First-principles data

Zr4Ir2N (Fd-3m), (110)-oriented surface, Zr2Ir termination above ZrN / DFT-r2SCAN / vacuum work function 3.65 eV